{"compound": "antiperovskite Sc3InN", "space_group": "Pm-3m", "system": "r2SCAN-optimized geometry", "method": "HSE06 + Boltzmann transport with a constant relaxation time", "remark": "the same calculation in r2SCAN missed its lab check on Hall coefficients for a constant mean free path", "ordinary weak-field Hall coefficient at 295 K (negative if electron-like) [×10⁻¹⁰ m³/C]": -4.31}
{"compound": "PtHg", "space_group": "P4/mmm", "method": "PBEsol + Boltzmann transport with electron-phonon scattering", "remark": "the same calculation in r2SCAN missed its lab check on Hall coefficients for a constant mean free path", "ordinary weak-field Hall coefficient at 295 K (negative if electron-like) (field along a) [×10⁻¹⁰ m³/C]": -0.570, "ordinary weak-field Hall coefficient at 295 K (negative if electron-like) (field along c) [×10⁻¹⁰ m³/C]": 0.839, "ordinary weak-field Hall coefficient at 295 K (negative if electron-like) (averaged over directions) [×10⁻¹⁰ m³/C]": -0.100, "phonon-limited Hall mobility at 295 K (from the means over directions) [cm²/(V s)]": 2.5}
{"compound": "BaMg2Pb2", "space_group": "P4/nmm", "system": "r2SCAN structure", "method": "PBEsol + Boltzmann transport with a constant relaxation time", "remark": "the same calculation in r2SCAN missed its lab check on Hall coefficients for a constant mean free path; the mean Hall coefficient's sign depends on the scattering that is assumed; so anisotropic that a polycrystal's value can lie far from the mean", "ordinary weak-field Hall coefficient at 295 K (negative if electron-like) (field along a) [×10⁻¹⁰ m³/C]": -5.08, "ordinary weak-field Hall coefficient at 295 K (negative if electron-like) (field along c) [×10⁻¹⁰ m³/C]": 0.802, "ordinary weak-field Hall coefficient at 295 K (negative if electron-like) (averaged over directions) [×10⁻¹⁰ m³/C]": -3.12}
{"compound": "Pt2Si3", "space_group": "P63/mmc", "system": "r2SCAN-optimized geometry", "method": "r2SCAN + Boltzmann transport with a constant relaxation time", "remark": "this method missed its lab check on Hall coefficients for a constant mean free path", "ordinary weak-field Hall coefficient at 295 K (negative if electron-like) (field along a) [×10⁻¹⁰ m³/C]": 3.72, "ordinary weak-field Hall coefficient at 295 K (negative if electron-like) (field along c) [×10⁻¹⁰ m³/C]": 1.40, "ordinary weak-field Hall coefficient at 295 K (negative if electron-like) (averaged over directions) [×10⁻¹⁰ m³/C]": 2.94}
{"compound": "La2RhIn8", "space_group": "P4/mmm", "system": "r2SCAN-optimized geometry", "method": "r2SCAN + Boltzmann transport with a constant mean free path", "remark": "this method missed its lab check; so anisotropic that a polycrystal's value can lie far from the mean", "ordinary weak-field Hall coefficient at 295 K (negative if electron-like) (field along a) [×10⁻¹⁰ m³/C]": -3.10, "ordinary weak-field Hall coefficient at 295 K (negative if electron-like) (field along c) [×10⁻¹⁰ m³/C]": -4.66, "ordinary weak-field Hall coefficient at 295 K (negative if electron-like) (averaged over directions) [×10⁻¹⁰ m³/C]": -3.62}
{"compound": "LaZn2", "space_group": "Imma", "system": "r2SCAN structure, axes a < c < b", "method": "LAK + Boltzmann transport with a constant mean free path", "remark": "the same calculation in r2SCAN missed its lab check", "ordinary weak-field Hall coefficient at 295 K (negative if electron-like) (field along a) [×10⁻¹⁰ m³/C]": 0.080, "ordinary weak-field Hall coefficient at 295 K (negative if electron-like) (field along b) [×10⁻¹⁰ m³/C]": -1.71, "ordinary weak-field Hall coefficient at 295 K (negative if electron-like) (field along c) [×10⁻¹⁰ m³/C]": 4.23, "ordinary weak-field Hall coefficient at 295 K (negative if electron-like) (averaged over directions) [×10⁻¹⁰ m³/C]": 0.865}
{"compound": "CaIr2Ge2", "space_group": "I4/mmm", "system": "r2SCAN structure", "method": "LAK + Boltzmann transport with a constant mean free path", "remark": "the same calculation in r2SCAN missed its lab check", "ordinary weak-field Hall coefficient at 295 K (negative if electron-like) (field along a) [×10⁻¹⁰ m³/C]": 2.37, "ordinary weak-field Hall coefficient at 295 K (negative if electron-like) (field along c) [×10⁻¹⁰ m³/C]": -3.15, "ordinary weak-field Hall coefficient at 295 K (negative if electron-like) (averaged over directions) [×10⁻¹⁰ m³/C]": 0.535}
{"compound": "ZrNi2Al5", "space_group": "I4/mmm", "system": "r2SCAN-optimized geometry", "method": "r2SCAN + Boltzmann transport with a constant relaxation time", "remark": "this method missed its lab check on Hall coefficients for a constant mean free path; so anisotropic that a polycrystal's value can lie far from the mean", "ordinary weak-field Hall coefficient at 295 K (negative if electron-like) (field along a) [×10⁻¹⁰ m³/C]": 1.92, "ordinary weak-field Hall coefficient at 295 K (negative if electron-like) (field along c) [×10⁻¹⁰ m³/C]": -0.045, "ordinary weak-field Hall coefficient at 295 K (negative if electron-like) (averaged over directions) [×10⁻¹⁰ m³/C]": 1.26}
{"compound": "WC-type NbN", "system": "r2SCAN-optimized geometry", "method": "PBEsol + Boltzmann transport with a constant mean free path", "remark": "the same calculation in r2SCAN missed its lab check", "ordinary weak-field Hall coefficient at 295 K (negative if electron-like) (field along a) [×10⁻¹⁰ m³/C]": 31.3, "ordinary weak-field Hall coefficient at 295 K (negative if electron-like) (field along c) [×10⁻¹⁰ m³/C]": 18.0, "ordinary weak-field Hall coefficient at 295 K (negative if electron-like) (averaged over directions) [×10⁻¹⁰ m³/C]": 26.9}
{"compound": "NbIr", "space_group": "Pmma", "system": "r²SCAN geometry, b < c < a setting", "method": "r2SCAN with spin–orbit coupling + Boltzmann transport with a constant mean free path", "remark": "the same calculation in r2SCAN missed its lab check", "ordinary weak-field Hall coefficient at 295 K (negative if electron-like) (field along a) [×10⁻¹⁰ m³/C]": 0.137, "ordinary weak-field Hall coefficient at 295 K (negative if electron-like) (field along b) [×10⁻¹⁰ m³/C]": 1.21, "ordinary weak-field Hall coefficient at 295 K (negative if electron-like) (field along c) [×10⁻¹⁰ m³/C]": 1.05, "ordinary weak-field Hall coefficient at 295 K (negative if electron-like) (averaged over directions) [×10⁻¹⁰ m³/C]": 0.798}
{"compound": "Pd2Sn", "space_group": "Pnma", "system": "r2SCAN structure, axes b < a < c", "method": "PBEsol + Boltzmann transport with a constant mean free path", "remark": "the same calculation in r2SCAN missed its lab check; a component's sign depends on the scattering that is assumed", "ordinary weak-field Hall coefficient at 295 K (negative if electron-like) (field along a) [×10⁻¹⁰ m³/C]": -0.812, "ordinary weak-field Hall coefficient at 295 K (negative if electron-like) (field along b) [×10⁻¹⁰ m³/C]": -2.09, "ordinary weak-field Hall coefficient at 295 K (negative if electron-like) (field along c) [×10⁻¹⁰ m³/C]": -0.207, "ordinary weak-field Hall coefficient at 295 K (negative if electron-like) (averaged over directions) [×10⁻¹⁰ m³/C]": -1.04}
{"compound": "BaCu", "space_group": "P63/mmc", "system": "r2SCAN-optimized geometry", "method": "r2SCAN + Boltzmann transport with a constant mean free path", "remark": "this method missed its lab check; without dispersion, so weakly bound layers or chains may lie too far apart; a component's sign depends on the scattering that is assumed; the bands' parts of the mean Hall coefficient nearly cancel, so unequal scattering could change even its sign", "ordinary weak-field Hall coefficient at 295 K (negative if electron-like) (field along a) [×10⁻¹⁰ m³/C]": -4.53, "ordinary weak-field Hall coefficient at 295 K (negative if electron-like) (field along c) [×10⁻¹⁰ m³/C]": -2.80, "ordinary weak-field Hall coefficient at 295 K (negative if electron-like) (averaged over directions) [×10⁻¹⁰ m³/C]": -3.95}